DFT results

gaseous Sn(OH)(dmap), name: (1-dimethylamino-2-propoxo)(hydroxo)tin
functional: B2GP-PLYP-D3(BJ)//ωB97X-D3(BJ)
remark: not checked against measurements
vertical ionization energy: 8.26 eV
adiabatic IP: 7.82 eV

gaseous WH2Cl2, name: dichlorodihydridotungsten
functional: CCSD(T)//ωB97X-D3(BJ)
remark: not checked against measurements
vertical ionization energy: 8.41 eV
adiabatic IP: 8.14 eV
vertical EA: 1.42 eV
electron affinity E(optimized neutral) − E(optimized anion): 1.83 eV
negative-ion vertical detachment energy: 2.21 eV